Computed values

Q: What does HISS give for monoclinic CrMo2Mn6Si3 (space group #12)?
A: The volume is 11.2 Å³ per atom.